Simulation summary

compound; symmetry; case; theory; remark; result
MgCo2; Fd-3m; spins parallel; PBEsol; -; "spin polarization near E_F -64.41 %; highest spin moment of any atom 1.456 μB"
SmPt2Zn2; P4/mmm; +0.8% biaxial strain in the (110) plane; PBEsol; -; "spin polarization near E_F 84.39 %; mean in-plane stress σ_∥ (positive = tensile) 1.260 GPa"
CrWPt6; No. 187; -; HISS; -; "spin polarization near E_F 0.69 %; highest spin moment of any atom 3.571 μB"
EuCa6; No. 148; biaxially strained by -1.2% in the (0001) plane; HSE06; -; "spin polarization near E_F 21.72 %; highest spin moment of any atom 7.332 μB"
Ni2Cu4Al; R3m; -2.4% biaxial strain in the (0001) plane, other dimensions held; r²SCAN; doubtful; "spin polarization near E_F -35.29 %; highest spin moment of any atom 0.427 μB"
BiVF6; No. 225; -; TPSS; -; "spin polarization near E_F 100 %; highest spin moment of any atom 1.835 μB"
Zr2TaMn3; P4/mmm; +1.6% uniaxial strain along [001], other dimensions held; PBEsol; doubtful; spin polarization near E_F -33.16 %
L12 Mn3Ge; No. 221; biaxially strained by -0.8% in the (111) plane; r²SCAN; doubtful; spin polarization near E_F -44.53 %
W2RuCo3; No. 166; -; r²SCAN; -; spin polarization near E_F -22.70 %
VPt3Se6Te2; No. 156; -; SCAN+rVV10; -; "spin polarization near E_F 53.32 %; highest spin moment of any atom 1.921 μB"
Ti2Fe7; No. 69; -; PBEsol; -; spin polarization near E_F 4.34 %
NpCo2; No. 227; biaxially strained by +1.5% in the (001) plane; PBEsol; doubtful; spin polarization near E_F 59.59 %
CeAs5; No. 11; 3 GPa; r²SCAN; doubtful; spin polarization near E_F 62.03 %
Mn2Ir3Ge; P-3m1; at 6 GPa; r²SCAN; doubtful: two programs disagree under PBEsol; spin polarization near E_F 99.84 %
V3Mn5Co3Zn; P3m1; -; r²SCAN; doubtful: the cells may be in different spin or electronic states, so their differences needn't come from the stated change; spin polarization near E_F -7.88 %
CaFe2BiO6; No. 146; in the ferromagnetic phase; r²SCAN; doubtful; spin polarization near E_F 48.39 %